Calculated properties

compound & case & functional & remark & quadrupole coupling C_Q of ⁷¹Ga [MHz] & field-gradient asymmetry η \\
\hline
amorphous Ga-Zn-O with Ga:Zn = 5:1 & Ga atom (with a share of the trapped electrons; neighbours O at 1.84, 1.90 and 1.91 Å; nearest metal Ga at 2.44 Å; 4.29 Å from the defect) at interstitial H (charge -1; as a hydroxyl; nearest metals Ga at 2.2 Å, Zn at 2.5 Å, Ga at 2.5 Å, Ga at 2.7 Å and Ga at 3.1 Å) & LAK on r²SCAN geometries & such values missed their lab check; a learned potential made the glass; metals trap two of the electrons; includes a lasting rearrangement of the glass & -27.5 & 0.04 \\
amorphous Ga-Zn oxide (Ga:Zn = 1:1) & Ga atom (bonded to 4 O; 2.65 Å from the defect) at interstitial H (charge +1; as a hydroxyl; nearest metals Zn at 2.2 Å, Zn at 2.5 Å, Ga at 2.7 Å, Zn at 2.7 Å and Ga at 2.8 Å) & DFT-r2SCAN & such values missed their lab check; a learned potential made the glass; includes a lasting rearrangement of the glass & -24.8 & 0.53 \\